compound	symmetry	functional	modulus of rigidity [GPa]	E [GPa]
Cs2FeO4	Pnma, orthorhombic	r2SCAN+U	12	32
Ge3Te5	P-3m1, trigonal	r2SCAN meta-GGA	7	18